Calculated properties

crystal; space group; system; functional; distance from the Sr atom to its nearest neighbour, O (charge +2) [Å]; displacement of the Sr atom from the lattice site (charge +2) [Å]; distance from the Sr atom to its nearest neighbour, O (charge -1) [Å]; displacement of the Sr atom from the lattice site (charge -1) [Å]
HfZrO4; P21; Sr on Zr's site, an ordered alloy; DFT (r2SCAN); 2.38; 0.55; 2.32; 0.13